La2SbN (space group P21/m)
functional: DFT (r2SCAN)
theoretical density: 6.32 g/cm^3
signed distance to the hull of all other phases (positive above): -41 meV atom⁻¹
cohesive energy (E_coh): 5.39 eV/atom

In7Pd2Ho (space group I4/mmm)
functional: DFT (r2SCAN)
theoretical density: 8.64 g/cm^3
signed distance to the hull of all other phases (positive above): -10 meV atom⁻¹
total density of states (TDOS) at E_F: 0.29 per eV per atom

Co5Ta3 (space group Cmcm)
functional: DFT (r2SCAN)
theoretical density: 13.06 g/cm^3
signed distance to the hull of all other phases (positive above): 47 meV atom⁻¹
cohesive energy (E_coh): 6.05 eV/atom
total density of states (TDOS) at E_F: 0.52 per eV per atom

ZnCu2SiTe2Se2 (space group C2)
functional: DFT (r2SCAN)
theoretical density: 5.52 g/cm^3
signed distance to the hull of all other phases (positive above): 43 meV atom⁻¹

Pd4AuB (space group C2/m)
functional: DFT (r2SCAN)
theoretical density: 12.27 g/cm^3
signed distance to the hull of all other phases (positive above): -15 meV atom⁻¹
cohesive energy (E_coh): 4.58 eV/atom
total density of states (TDOS) at E_F: 0.28 per eV per atom

Sc3Sb2Te (space group I4/mmm)
functional: DFT (r2SCAN)
theoretical density: 5.50 g/cm^3
signed distance to the hull of all other phases (positive above): 25 meV atom⁻¹
cohesive energy (E_coh): 4.43 eV/atom
total density of states (TDOS) at E_F: 0.36 per eV per atom

PtGd2BaO5 (space group P4/mbm)
functional: DFT (r2SCAN)
theoretical density: 9.31 g/cm^3
signed distance to the hull of all other phases (positive above): -16 meV atom⁻¹
cohesive energy (E_coh): 6.21 eV/atom

CuAu-ordered Ga0.5Al0.5As
functional: r2SCAN+rVV10
theoretical density: 4.52 g/cm^3
signed distance to the hull of all other phases (positive above): 4 meV atom⁻¹
cohesive energy (E_coh): 3.74 eV/atom

1T-zirconium ditelluride (space group P-3m1)
functional: r2SCAN+rVV10
theoretical density: 6.17 g/cm^3
signed distance to the hull of all other phases (positive above): -73 meV atom⁻¹
cohesive energy (E_coh): 4.69 eV/atom
total density of states (TDOS) at E_F: 0.20 per eV per atom
experimental value: density 6.38 g/cm³, cohesive energy 4.58 eV per atom (heats of formation)

ZrHf5Sr24O36 (space group P-3)
functional: DFT (r2SCAN)
theoretical density: 5.88 g/cm^3
signed distance to the hull of all other phases (positive above): 66 meV atom⁻¹
cohesive energy (E_coh): 5.98 eV/atom

CaNi2F6 (space group Pbcn)
functional: DFT (r2SCAN)
theoretical density: 4.21 g/cm^3
signed distance to the hull of all other phases (positive above): 28 meV atom⁻¹
cohesive energy (E_coh): 4.74 eV/atom

Ga7Ag16SbB8S32 (space group P1), no spin
functional: r2SCANh
theoretical density: 4.73 g/cm^3

Ir2Sc2O7 (space group Fd-3m)
functional: DFT (r2SCAN)
theoretical density: 8.14 g/cm^3
signed distance to the hull of all other phases (positive above): 88 meV atom⁻¹
cohesive energy (E_coh): 6.00 eV/atom
total density of states (TDOS) at E_F: 0.23 per eV per atom

PbGaO4B (space group Pnma)
functional: DFT (r2SCAN)
theoretical density: 6.79 g/cm^3
signed distance to the hull of all other phases (positive above): -26 meV atom⁻¹
cohesive energy (E_coh): 5.41 eV/atom

Zn11La (space group I41/amd)
functional: DFT (r2SCAN)
theoretical density: 7.54 g/cm^3
signed distance to the hull of all other phases (positive above): -2 meV atom⁻¹
cohesive energy (E_coh): 1.94 eV/atom
total density of states (TDOS) at E_F: 0.25 per eV per atom
experimental value: density 7.27 g/cm³ (BaCd11 type, X-ray density, X-ray powder diffraction)

HfTiN2 (space group R-3m)
functional: DFT-PBEsol
theoretical density: 10.15 g/cm^3
signed distance to the hull of all other phases (positive above): 37 meV atom⁻¹
total density of states (TDOS) at E_F: 0.39 per eV per atom

Ag2Al2Se3S (space group C2)
functional: DFT (r2SCAN)
theoretical density: 4.72 g/cm^3
signed distance to the hull of all other phases (positive above): 3 meV atom⁻¹
cohesive energy (E_coh): 3.71 eV/atom

Au4ZrSc (space group P4/mmm)
functional: DFT (r2SCAN)
theoretical density: 13.82 g/cm^3
signed distance to the hull of all other phases (positive above): -11 meV atom⁻¹
cohesive energy (E_coh): 4.64 eV/atom
total density of states (TDOS) at E_F: 0.32 per eV per atom

La5Si3 (space group P63/mcm)
functional: DFT (r2SCAN)
theoretical density: 5.36 g/cm^3
signed distance to the hull of all other phases (positive above): 31 meV atom⁻¹
cohesive energy (E_coh): 4.85 eV/atom
total density of states (TDOS) at E_F: 0.69 per eV per atom
experimental value: La5Si3 (I4/mcm): density 5.828 g/cm³ (X-ray)

Zn16RuSi15O48 (space group P1)
functional: DFT (r2SCAN)
theoretical density: 4.39 g/cm^3

Ta4Ag2O11 (space group R-3c)
functional: DFT (r2SCAN)
theoretical density: 9.00 g/cm^3
signed distance to the hull of all other phases (positive above): -13 meV atom⁻¹
cohesive energy (E_coh): 6.65 eV/atom

Y4TeS2 (space group Cmcm)
functional: DFT (r2SCAN)
theoretical density: 5.25 g/cm^3
cohesive energy (E_coh): 5.23 eV/atom
total density of states (TDOS) at E_F: 0.511 per eV per atom

AlNiCdO4 (space group C2/c)
functional: DFT (r2SCAN)
theoretical density: 5.83 g/cm^3
signed distance to the hull of all other phases (positive above): 14 meV atom⁻¹
cohesive energy (E_coh): 4.87 eV/atom

Ba3IrIn (space group P21/c)
functional: r2SCAN+rVV10
theoretical density: 6.35 g/cm^3
signed distance to the hull of all other phases (positive above): 65 meV atom⁻¹
cohesive energy (E_coh): 3.70 eV/atom
total density of states (TDOS) at E_F: 0.74 per eV per atom

SnLiN (space group P63mc)
functional: r2SCAN+rVV10
theoretical density: 5.17 g/cm^3
signed distance to the hull of all other phases (positive above): 60 meV atom⁻¹
cohesive energy (E_coh): 3.60 eV/atom

Ti3N2 (space group C2/m)
functional: DFT (r2SCAN)
theoretical density: 5.05 g/cm^3
signed distance to the hull of all other phases (positive above): 5 meV atom⁻¹
cohesive energy (E_coh): 6.40 eV/atom
total density of states (TDOS) at E_F: 0.55 per eV per atom

příbramite (CuSbSe2) (space group Pnma)
functional: r2SCAN+D4
theoretical density: 6.05 g/cm^3
signed distance to the hull of all other phases (positive above): -9 meV atom⁻¹

W2TaB4 (space group Immm)
functional: r2SCAN+rVV10
theoretical density: 14.39 g/cm^3
signed distance to the hull of all other phases (positive above): 26 meV atom⁻¹
cohesive energy (E_coh): 7.71 eV/atom
total density of states (TDOS) at E_F: 0.29 per eV per atom

ZnPdY (space group P-62m)
functional: DFT (r2SCAN)
theoretical density: 7.40 g/cm^3
signed distance to the hull of all other phases (positive above): 13 meV atom⁻¹
cohesive energy (E_coh): 3.99 eV/atom
total density of states (TDOS) at E_F: 0.72 per eV per atom

Ga2RuLa (space group Pnma)
functional: r2SCAN+rVV10
theoretical density: 8.02 g/cm^3
signed distance to the hull of all other phases (positive above): -22 meV atom⁻¹
cohesive energy (E_coh): 4.89 eV/atom
total density of states (TDOS) at E_F: 0.21 per eV per atom

HoNaTe2 (space group R-3m)
functional: r2SCAN+rVV10
theoretical density: 5.98 g/cm^3
signed distance to the hull of all other phases (positive above): -110 meV atom⁻¹

Sn3Hg2Sr3 (space group Cmcm)
functional: DFT (r2SCAN)
theoretical density: 6.95 g/cm^3
signed distance to the hull of all other phases (positive above): 28 meV atom⁻¹
cohesive energy (E_coh): 2.65 eV/atom
total density of states (TDOS) at E_F: 0.09 per eV per atom